DFT results

- monoclinic HfO2 (P21/c), C on O's site next to Zr on Hf's site, charge -1, spin 1/2, on the O site with 4 Hf at a mean 2.20 Å, about C1 symmetry, nucleus: O with 3 Hf at 2.12 to 2.28 Å and 1 Zr at 2.29 Å, 2.69 Å from the atom with the most spin: r2SCAN on HSE06 geometries (remark: this charge is never the stable one) oxygen-17 quadrupole coupling constant (QCC) -0.85 MHz, N↑ − N↓ in the atom's Voronoi cell 0.035 electrons
- α-Al2O3 (R-3c, #167), Ge at the Al position paired with Y at the Al position, charge 0, spin 1/2, about C3 symmetry, nucleus: O with 3 Al at 1.84 to 1.96 Å and 1 Ge at 1.98 Å, 1.98 Å from the atom with the most spin, mean of 3 alike: r2SCAN on HSE06 geometries (remark: this charge is never the stable one) oxygen-17 quadrupole coupling constant (QCC) 2.51 MHz, N↑ − N↓ in the atom's Voronoi cell 0.113 electrons
- monoclinic ZrO2 (P21/c), Ti on Zr's site next to a vacancy of O, charge +1, spin 1/2, on the O site with 3 Zr at a mean 2.09 Å, about C1 symmetry, nucleus: O with 1 Ti at 1.95 Å and 2 Zr at 2.11 to 2.17 Å, 1.95 Å from the atom with the most spin: PBEsol on HSE06 geometries (remark: the sign means little, as η is near 1) oxygen-17 quadrupole coupling constant (QCC) -1.26 MHz